When ZrTi2B6 in R-3m is calculated with DFT-PBEsol, the volume is 9.0 Å³ per atom.
We ran GW (G0W0 from PBE) on cubic Rb2S and found that its theoretical band gap is 3.65 eV.
We ran DFT-PBEsol on TiNbCN in P3m1 (same cell size and shape as NbWCN) (remark: doubtful) and found that its phonon-limited resistivity at 300 K is 87.3 μΩ cm.
When SiS2 in P3221 is calculated with SCAN, the electron effective mass is 0.55 electron masses.
We ran PBE0 on marcasite RuP2 and found that its theoretical smallest direct gap is 2.468 eV.
When Mo2PbBaO8 in I-4 is calculated with DFT-PBEsol, the hole mass (harmonic mean over directions) is 2.469 m_e, the shear modulus (Hill average) is 22.83 GPa, the Young's modulus (Hill average) is 61.69 GPa, the highest zone-centre vibration of the computed cell is 878.9 cm⁻¹, the energy of mixing from BaMoO4 and PbMoO4 in the I41/a structure is 5.132 meV/atom and the Poisson's ratio (Hill average) is 0.351.
We ran DFT-PBEsol on B1 CsF and found that its bulk modulus is 26 GPa. Experiment gives it a bulk modulus of 25 GPa.
We ran DFT-PBEsol on AlIn2As3 in P3m1 and found that its bulk modulus is 60 GPa.
When rutile SnO2 in P42/mnm is calculated with HSE06@PBE, the theoretical smallest direct gap is 2.698 eV. Experimentally, it has a band gap of 3.7 eV (rutile).
We ran DFT-PBEsol on TaCu3S4 in I-42m and found that its density is 5.713 g/cm³, its mean distance to the nearest neighbour is 2.270 Å, its lattice constant a is 5.271 Å, its lattice constant c is 10.46 Å and its mean distance from the Ta site to its 4 nearest neighbours is 2.303 Å.
When B2 CuPd is calculated with optB86b-vdW, the density of states within about 0.2 eV of the Fermi level is 0.669 states/eV per atom, the mean Fermi velocity is 3.775 10⁵ m/s, the shear modulus (Hill average) is 49.87 GPa, the Young's modulus (Hill average) is 136.3 GPa, the elastic constant C11 is 193.5 GPa and the elastic constant C12 is 157.7 GPa.
When GeSi3 in P3m1 is calculated with hybrid DFT (HSE06), the theoretical smallest direct gap is 1.451 eV.